First-principles data

r2SCAN run on YZrCo2Ge4 (Immm) finished: E_f = -0.61 eV per atom